Computed values

Within rev-vdW-DF2, SiCl₂* dissociation to SiCl* and Cl* on the Co/Si-terminated CoSi(100) surface at a preadsorbed O coverage of 10.2 nm⁻² (cell cross-section 1.17 nm^2) (remark: this method missed its lab check on clean surfaces' barriers; the saddle has no imaginary mode on a rigid slab; the surface itself rearranges; counts from the reactant's rearranged layer; may include a further rebuilding of the surface; any barrier to entering the layer is left out) is found to have an ETS − E(gas-phase reactant) of -2.31 eV.

Within r2SCAN+rVV10//rev-vdW-DF2, Si₂H₆* → SiH₃SiH₂* + H* on Rh(211) with 1.7 hfac ligands per nm² preadsorbed (1.78 nm² cell, hfac: hexafluoroacetylacetonate) (remark: the same calculation in rev-vdW-DF2 missed its lab check on clean surfaces' barriers; the layer has a lower arrangement that the search missed; the search may have missed a lower arrangement of the layer; the saddle is mainly another motion than the bond's breaking; the slab's lower magnetic state isn't used) is found to have an ETS − E(gas-phase reactant) of -0.38 eV.

the reaction Mo((CH3)3CN)2Cl2* → Mo(CH3C(CH2)(CH3)N)((CH3)3CN)Cl2* + H* on Mo(110) precovered with 14.3 Zn per nm² (1.75 nm² cell) was studied in optB88-vdW//rev-vdW-DF2 (remark: the same calculation in rev-vdW-DF2 missed its lab check on clean surfaces' barriers), where its ETS − E(gas-phase reactant) equals 0.20 eV.

CH₃CH(CH₃)OH* → CH₃CH(CH₂)OH* + H* on Ru(0001) precovered with 1.3 dmbd nm⁻² (1.59 nm² cell, dmbd: 2,3-dimethylbutadiene) was studied in optB88-vdW//rev-vdW-DF2 (remark: the same calculation in rev-vdW-DF2 missed its lab check on clean surfaces' barriers; any barrier to entering the layer is left out), where its ETS − E(gas-phase reactant) equals -0.04 eV.

Within RPBE//rev-vdW-DF2, the reaction Ir(EtCp)(chd)* → Ir(EtCp)* + chd* on Ir(111) precovered with 5.6 CO per nm² (1.61 nm² cell, chd: 1,3-cyclohexadiene) (remark: the barrier may be too high, as the path starts above the reactants' lowest state; any barrier to entering the layer is left out; DFT didn't follow the whole path) is found to have an ETS − E(gas-phase reactant) of 2.92 eV.

Al(CH₃)₂Cl(ads) → Al(CH₃)₂(ads) + Cl(ads) on θ-CuAl₂(001) (Al termination, I precoverage 6.8 nm⁻²) (cell cross-section 1.46 nm^2) was studied in rev-vdW-DF2 (remark: this method missed its lab check on clean surfaces' barriers; the saddle has no imaginary mode on a rigid slab; the surface itself rearranges; any barrier to entering the layer is left out), where its ETS − E(gas-phase reactant) equals 0.14 eV.

Within r2SCAN+rVV10//rev-vdW-DF2, the dissociation of adsorbed Al(CH₃)₂Cl into adsorbed Al(CH₃)Cl and CH₃ on Al-terminated RuAl(100) with 13.0 preadsorbed F atoms per nm² (cell cross-section 1.07 nm^2) (remark: the same calculation in rev-vdW-DF2 missed its lab check on clean surfaces' barriers; the barrier may be too high, as the path starts above the reactants' lowest state; the surface itself rearranges; the layer rearranges into a higher form than its reference, and a lower one may exist; any barrier to entering the layer is left out) is found to have an ETS − E(gas-phase reactant) of -0.84 eV.

Within RPBE//rev-vdW-DF2, WBr₅(a) → WBr₄(a) + Br(a) on Si-terminated t-WSi₂(112) predosed to a coverage of 6.4 Cl atoms/nm² (cell cross-section 1.24 nm^2) (remark: the layer has a lower arrangement that the search missed; the surface itself rearranges; the layer rearranges into a higher form than its reference, and a lower one may exist; may include a further rebuilding of the surface; any barrier to entering the layer is left out) is found to have an ETS − E(gas-phase reactant) of 0.98 eV.

Within RPBE//rev-vdW-DF2, the reaction SiCl4* → SiCl3* + Cl* on Ni/Si-terminated NiSi(111) precovered with 1.9 acac per nm² (1.54 nm² cell, acac: acetylacetonate) (remark: the barrier may be too low, as DFT didn't follow the whole path) is found to have an ETS − E(gas-phase reactant) of 1.12 eV.

the reaction Si2Cl6* → SiCl2SiCl3* + Cl* on Ni-terminated δ-Ni2Si(100) (axes b < a < c) precovered with 1.9 CH2CHCH2 per nm² (1.05 nm² cell) was studied in optB88-vdW//rev-vdW-DF2 (remark: the same calculation in rev-vdW-DF2 missed its lab check on clean surfaces' barriers; any barrier to entering the layer is left out; the saddle is mainly another motion than the bond's breaking), where its ETS − E(gas-phase reactant) equals -0.88 eV.

Within r2SCAN+rVV10//rev-vdW-DF2, MoOCl₄(a) → MoCl₄(a) + O(a) on Si-terminated t-MoSi₂(112) predosed to a coverage of 5.6 I atoms/nm² (cell cross-section 1.24 nm^2) (remark: the same calculation in rev-vdW-DF2 missed its lab check on clean surfaces' barriers; the barrier may be too high, as the path starts above the reactants' lowest state; the surface itself rearranges; the layer rearranges into a higher form than its reference, and a lower one may exist; the search may have missed a lower arrangement of the layer; any barrier to entering the layer is left out) is found to have an ETS − E(gas-phase reactant) of -0.11 eV.